## amorphous MoO3 with 4.1 OH per nm² (a model of molybdenum's native oxide), reaction O-[C3H9Si]* + Hf(NMe2)4 → O-Hf(NMe2)3* + [C3H9Si]NMe2 (Hf(NMe2)4 = tetrakis(dimethylamido)hafnium) at a full inhibitor layer of (dimethylamino)trimethylsilane (bound by SiMe3(NMe2) + H* → SiC3H9* + C2H7N; 2.7 per nm²), 1.46 nm² cell
HSE06-D3(BJ)//r2SCAN+rVV10 results
remark: not checked against measurements; one patch of a glass that a learned potential made
reaction energy with the products still adsorbed, referenced to the separated reactants: 0.20 eV

## c-[CCCHCHCCHCHCH]* → CCHCHCHCCHCHC* on Rh(111)
RPBE//rev-vdW-DF2 results
remark: not checked against measurements
reaction energy E<sub>rxn</sub>, non-interacting separate adsorbates: -0.53 eV